DFT results

Calculations on dissociative electron attachment to gas-phase CHF₂OCH₃ yielding H⁻ and CH₃OCF₂ (parent molecule: difluoromethyl methyl ether) with B2GP-PLYP-D3(BJ)//ωB97X-D3(BJ) (remark: not checked against measurements) yield a 0 K thermochemical threshold energy of 3.80 eV.
With ωB97M-V//ωB97X-D3(BJ), we obtain for the gas-phase dissociative ionization e⁻ + AsH2(NHMe) → AsH2⁺ + NHMe + 2 e⁻ (remark: not checked against measurements) a 0 K thermochemical threshold energy of 11.80 eV.
Calculations on the gas-phase dissociative electron attachment e⁻ + Ru(acac)(CO) → Ru(CO) + acac⁻ (acac: acetylacetonato) with r2SCAN-D4//ωB97X-D3(BJ) (remark: not checked against measurements) yield a 0 K thermochemical threshold energy of 1.18 eV.
Calculations on the H⁻ + LuH⁺ ion-pair channel of gas-phase LuH₂ under electron impact with r2SCAN-D4//ωB97X-D3(BJ) (remark: not checked against measurements) yield a 0 K thermochemical threshold energy of 8.41 eV.
Calculations on the gas-phase dissociative ionization e⁻ + P(NMe2) → P + NMe2⁺ + 2 e⁻ with B2GP-PLYP-D3(BJ)//ωB97X-D3(BJ) (remark: not checked against measurements; a ground state's spin is unsure; the ion is taken intact, though it has a lower isomer) yield a 0 K thermochemical threshold energy of 11.59 eV.
With B2GP-PLYP-D3(BJ)//ωB97X-D3(BJ), we obtain for the gas-phase dissociative electron attachment e⁻ + 4-FC6H4NH2 → C6H6N (SMILES Nc1cc[c]cc1) + F⁻ (parent molecule: 4-fluoroaniline) (remark: not checked against measurements) a 0 K thermochemical threshold energy of 2.05 eV.
Calculations on the gas-phase ion-pair formation e⁻ + NiMe → Ni⁺ + CH3⁻ + e⁻ with B2GP-PLYP-D3(BJ)//ωB97X-D3(BJ) (remark: not checked against measurements; the double hybrid and the other functionals disagree; spin-contaminated) yield a 0 K thermochemical threshold energy of 9.33 eV.
Calculations on the HfF₂⁻ + NH₂ channel of dissociative attachment to HfF₂(NH₂) in the gas phase with ωB97M-V//ωB97X-D3(BJ) (remark: not checked against measurements) yield a 0 K thermochemical threshold energy of 3.52 eV.
With CCSD(T)//ωB97X-D3(BJ), we obtain for dissociative electron attachment to gas-phase MoO₂FCl yielding F⁻ and MoO₂Cl (remark: not checked against measurements; some of this molecule's thresholds have a large triples correction) a 0 K thermochemical threshold energy of 2.20 eV.
Calculations on dissociative electron attachment to gas-phase CoF₃ yielding CoF₂⁻ + F with B2GP-PLYP-D3(BJ)//ωB97X-D3(BJ) (remark: not checked against measurements; spin-contaminated) yield a 0 K thermochemical threshold energy of 1.10 eV.
Calculations on dissociative electron attachment to gas-phase SiBr₃ yielding Br⁻ and SiBr₂ with ωB97M-V//ωB97X-D3(BJ) (remark: not checked against measurements) yield a 0 K thermochemical threshold energy of -1.24 eV.
Calculations on the gas-phase dissociative electron attachment e⁻ + AlMe2(NEtMe) → AlMe(NEtMe)⁻ + CH3 with CCSD(T)//ωB97X-D3(BJ) (remark: not checked against measurements) yield a 0 K thermochemical threshold energy of 2.49 eV.